Calculated properties

crystal; space group; functional; volume [Å³ per atom]
Sn1 Ti2 Zn2; Cmmm, No. 65; r2SCAN+rVV10+SOC; 16.3